Relaxed structures from a DFT study of a Si dangling bond (backed by three O) near the interface of SiO2 on Si0.5Ge0.5(001) strained to Si

They can include metastable forms and reference structures, such as a clean host or a free molecule. Learned potentials proposed many of the starting structures, and made any amorphous part.

A reaction's end (FGe44H7O70Si89), relaxed in HSE06:
211
Lattice="10.8886 0 0 0 10.8886 0 0.5626 0.159 30.5215" pbc="T T T"
O 2.912 8.165 0.146
O 8.407 2.697 0.298
Si 4.401 4.168 0.621
Si 1.729 7.103 0.592
Si 1.291 1.213 0.664
Si 3.989 9.317 0.653
Si 7.319 1.561 0.781
Si 7.499 7.346 0.82
Si 9.122 9.106 0.79
Si 9.466 3.809 0.893
Si 2.817 5.409 1.881
Ge 5.717 2.801 2.037
Si 8.315 5.5 2.047
Ge 0.15 8.235 1.963
Ge 5.624 8.218 2.006
Si 2.808 10.88 1.972
Ge 0.129 2.615 2.18
Si 8.277 10.829 2.151
Ge 4.21 1.388 3.346
Ge 4.207 6.755 3.344
Si 1.548 4.081 3.394
Ge 9.729 6.804 3.447
Si 1.504 9.559 3.424
Si 7.012 4.152 3.487
Si 6.885 9.559 3.517
Ge 9.63 1.271 3.578
Si 2.899 2.769 4.791
Si 2.875 8.181 4.752
Si 8.32 8.201 4.811
Si 8.32 2.765 4.865
Ge 0.183 5.391 4.854
Ge 5.559 5.424 4.856
Ge 0.158 10.806 4.934
Ge 5.521 10.907 4.877
Ge 1.559 1.385 6.227
Ge 1.573 6.816 6.221
Ge 6.984 6.825 6.23
Si 4.153 9.514 6.226
Ge 6.962 1.394 6.255
Si 4.196 4.078 6.253
Si 9.666 4.069 6.26
Si 9.621 9.489 6.285
Si 2.873 5.422 7.649
Si 8.307 5.407 7.625
Ge 0.153 8.166 7.649
Ge 5.58 8.216 7.634
Si 2.842 10.854 7.634
Si 8.292 10.867 7.648
Ge 0.162 2.743 7.664
Ge 5.589 2.771 7.668
Ge 4.184 1.355 9.022
Ge 9.652 6.765 9.037
Si 1.514 9.528 9.05
Ge 9.636 1.352 9.067
Si 1.549 4.081 9.056
Si 6.991 4.096 9.063
Ge 4.208 6.811 9.062
Si 6.953 9.548 9.055
Si 2.888 2.746 10.445
Si 8.3 8.17 10.394
Si 8.307 2.756 10.474
Ge 5.607 5.42 10.471
Ge 11.036 5.382 10.457
Si 2.856 8.211 10.453
Ge 11.025 10.842 10.475
Ge 5.557 10.89 10.451
Ge 1.543 6.781 11.847
Si 9.596 9.48 11.813
Ge 1.564 1.356 11.851
Ge 6.917 1.403 11.878
Si 4.222 4.072 11.862
Si 9.663 4.067 11.883
Ge 7.009 6.816 11.868
Si 4.168 9.572 11.856
Si 2.914 5.411 13.25
Ge 10.958 8.119 13.208
Ge 5.582 8.243 13.196
Si 8.222 10.799 13.17
Ge 11.07 2.726 13.258
Si 8.342 5.414 13.282
Si 2.865 10.886 13.32
Ge 5.558 2.795 13.369
Ge 9.609 1.243 14.496
Si 1.594 4.073 14.641
Ge 4.267 6.848 14.623
Si 1.461 9.444 14.555
Si 7.019 4.147 14.734
Si 6.913 9.535 14.664
Ge 4.17 1.394 14.819
Ge 9.639 6.778 14.755
Si 8.373 2.655 15.947
Si 10.933 10.715 15.858
Si 2.802 8.165 15.966
Ge 11.131 5.382 16.073
Ge 5.817 5.706 16.115
Si 8.254 8.226 16.074
Si 3.014 2.992 16.21
Ge 5.619 10.883 16.165
O 1.072 0.867 16.591
Si 10.076 3.606 17.222
Si 4.228 4.594 17.348
Si 3.984 9.6 17.35
Si 7.32 1.162 17.403
Si 1.828 6.572 17.386
Si 9.43 9.741 17.352
Si 0.798 2.002 17.711
O 2.288 2.653 17.695
Ge 6.943 7.168 17.776
O 3.067 5.628 17.897
O 8.415 10.925 17.892
H 3.073 10.552 18.044
O 5.018 3.965 18.624
H 9.64 4.01 18.57
O 6.813 2.008 18.702
O 1.101 7.191 18.703
O 9.992 8.941 18.671
Si 5.338 8.547 18.879
O 11.219 1.232 19.053
Si 6.323 3.393 19.374
O 7.545 4.465 19.425
Si 10.633 7.659 19.432
O 9.593 6.406 19.477
Si 8.014 6.013 19.663
O 5.948 9.827 19.729
O 4.739 7.527 20.022
Si 10.923 1.232 20.632
O 5.847 3.082 20.87
O 11.045 8.14 20.92
O 9.334 1.166 20.988
O 0.663 2.586 21.212
Si 5.649 10.386 21.222
O 0.707 10.772 21.242
O 4.655 0.764 21.277
O 7.753 6.301 21.254
O 3.259 2.936 21.495
Si 4.557 7.661 21.627
Si 4.719 2.317 21.724
O 7.045 10.872 21.845
O 1.608 4.941 21.892
Si 10.937 9.435 21.876
O 3.031 7.265 21.979
O 4.934 9.183 22.047
Si 8.597 0.247 22.112
Si 1.799 3.327 22.07
O 9.362 9.711 22.139
O 5.514 6.659 22.441
Si 7 6.088 22.677
Si 2.328 6.066 22.799
O 6.952 4.533 23.14
O 5.202 2.496 23.259
O 0.79 9.157 23.278
O 8.743 0.97 23.539
O 1.585 2.818 23.588
O 3.476 5.269 23.609
O 1.304 6.665 23.884
O 7.663 6.925 23.893
Si 6.179 3.475 24.102
H 1.948 3.328 24.318
Si 0.629 8.025 24.415
O 9.977 7.735 24.684
O 7.196 2.551 24.944
Si 8.11 1.219 24.996
Si 3.914 5.142 25.145
O 5.292 4.315 25.165
Si 8.567 7.203 25.202
O 7.232 10.803 25.426
H 2.346 0.234 25.604
O 2.688 4.303 25.808
O 4.099 6.595 25.807
O 1.308 8.532 25.77
O 9.356 1.488 25.99
O 8.766 5.817 26.03
O 7.956 8.357 26.165
O 5.451 8.862 26.258
Si 6.909 9.567 26.433
O 2.749 10.675 26.35
O 0.813 2.676 26.698
Si 4.558 7.678 26.921
Si 2.031 9.327 26.959
Si 10.189 2.237 27.147
Si 2.079 3.59 27.123
O 9.408 3.621 27.507
Si 9.029 5.206 27.507
O 3.222 8.379 27.526
O 3.259 2.68 27.733
H 3.118 0.469 27.868
O 5.421 4.167 27.932
O 6.985 10.204 27.921
O 5.419 6.848 28.024
O 0.93 9.778 28.051
O 1.678 4.734 28.17
O 10.269 6.035 28.173
O 10.365 1.14 28.33
O 5.487 1.487 28.31
O 7.674 5.428 28.355
Si 4.662 2.857 28.519
Si 6.085 5.487 28.611
F 3.128 0.262 28.788
Si 6.266 0.249 29.03
Si 0.632 5.548 29.088
Si 10.971 10.711 29.077
O 9.838 9.748 29.729
O 1.468 6.743 29.78
H 7.767 7.28 29.911
O 5.318 10.176 29.915
O 7.371 0.955 29.961
O 4.405 3.196 30.082
H 2.401 2.306 30.205
O 10.916 4.545 30.181
O 5.792 5.409 30.209
O 0.892 0.315 30.383
